one-shot HSE06 on r2SCAN+rVV10 orbitals and geometries gives a free-standing (011) film of 8 cation layers cut from polar orthorhombic (Pca21) Hf0.5Zr0.5O2 (polar axis c, Hf and Zr in alternate planes, with 1 × (O replaced by 2 F) on each face per 37 Å² cell, faces named by its polarization as cut) (remark: not checked against measurements; the film left that phase as it relaxed, and what it became depends on the search; the k-mesh can miss a band edge) an ionisation energy E_I on the P+ side of 8.54 eV, an ionization energy of the negative polar surface of 8.59 eV, a depth of the conduction band minimum below the vacuum level of the positive polar face of 3.03 eV, an E_ea (negatively polarised face) of 3.08 eV and a computed E_g (counting any surface states) of 5.51 eV.

r2SCAN+rVV10 predicts that an unsupported (001) nanosheet comprising 4 cationic layers of orthorhombic Pca21-ZrO2 (P ∥ c, 2 H2O(ads) per face and 1 H⁺ transferred (+ face → − face) per 27 Å² cell) (remark: not checked against measurements; sensitive to the arrangement of H; the k-mesh can miss a band edge) has an ionisation energy E_I on the P+ side of 6.06 eV, an ionization energy of the negative polar surface of 5.66 eV, a depth of the conduction band minimum below the vacuum level of the positive polar face of 1.65 eV, an E_ea (negatively polarised face) of 1.25 eV and a computed E_g (counting any surface states) of 4.41 eV.

r2SCAN+rVV10 gives an unsupported (111) nanosheet comprising 8 cationic layers of orthorhombic Pca21-HfO2 (polar along c, added OH⁻/H⁺ ion pairs at 1 per 45 Å² cell, anion on the positive face and cation on the negative) (remark: the same calculation in HSE06 missed its lab check; sensitive to the arrangement of H; the k-mesh can miss a band edge) an E_vac − E_VBM(bulk) at the positive polar surface of 7.13 eV and an IP (bulk VBM, P⁻ surface) of 6.42 eV.

r2SCAN+rVV10 predicts that a free-standing (100) film of 6 cation layers cut from polar orthorhombic (Pca21) HfO2 (polar axis c, 1×2 cell, bare, doped with 1 Ti for Hf per 51 Å² cell, dopants in the middle layers) (remark: not checked against measurements; the doped film is only metastable; the k-mesh can miss a band edge) has an IE (higher-E_vac face) of 7.66 eV, an ionization energy (IE) on the side with the lower vacuum energy of 7.56 eV, an E_EA on the high-vacuum-level side of the film of 4.57 eV, an electron affinity (E_vac − E_C), lower-E_vac surface of 4.47 eV and a computed E_g (counting any surface states) of 3.09 eV.

one-shot HSE06 on r2SCAN+rVV10 orbitals and geometries gives a cubic MgO (100) slab model (rock salt, Fm-3m, 8 cation layers, no substrate) (double-sided adsorption, 2 NH3 per side per (2×2) cell of 35 Å²) (remark: this method missed its lab check; sensitive to the arrangement of H; the k-mesh can miss a band edge) an ionisation energy from the bulk band edge (mean of both faces) of 4.33 eV.

r2SCAN+rVV10 gives a freestanding TiO2 thin film with (001) surfaces and 3 cation layers derived from the orthorhombic α-PbO2-type structure (Pbcn) (indexed with a = 4.5 Å, b = 5.5 Å, c = 4.9 Å, no adsorbates) (remark: not checked against measurements; the k-mesh can miss a band edge) a mean ionization potential (IP) of the top and bottom surfaces of 6.96 eV, an electron affinity χ (two-surface average) of 4.44 eV and a computed E_g (counting any surface states) of 2.53 eV.